Simulation summary

Task: estimate the LDA result for the (010) surface plane of Ti₃CN₂ in Cmcm (thickness t = 12.7 Å).
Answer: D(E) averaged from about 0.2 eV below to about 0.2 eV above EF 0.368 states/eV per atom

Task: estimate the PBEsol result for a neutral missing Sn atom in Ag₂SnGeTe₄ in Fmm2 (32 atoms per supercell, pure elements as reference) (remark: doubtful).
Answer: defect formation enthalpy ΔHf 0.81 eV

Task: estimate the r²SCANh result for HfSnS2Se2 in C2/m.
Answer: theoretical largest Eg near the Fermi energy 1.496 eV and theoretical gap between the highest occupied and lowest unoccupied levels 1.496 eV

Q: What does HSE06 give for K2RbAuBr2 in Imm2?
A: The volume is 39.9 Å3/atom.

Task: estimate the PBEsol result for an Al-on-Si substitution (site 1 of 2) in CaLaAgSi₃ (calcium lanthanum silver silicide) in Fmmm (1 out of 12).
Answer: D(E) averaged from about 0.4 eV below to about 0.4 eV above EF 0.361 states/eV per atom

Task: estimate the r2SCAN result for the (110) surface of Ta3W2Ru in P4/mmm (9.0 Å film).
Answer: γ_surf 3.06 J m⁻²

Q: What does HSE06 give for intermetallic MgZnAl in P31m?
A: The D(E) averaged from about 0.4 eV below to about 0.4 eV above EF is 0.272 states/eV per atom.

Q: What does r2SCAN give for neutral Xe at an interstitial site in LiRuF₆ (lithium ruthenium fluoride) in P312 (24-atom supercell)?
A: The total magnetization of the cell is 6.999 Bohr magnetons and the largest local magnetic moment (spin contribution) is 2.137 Bohr magnetons.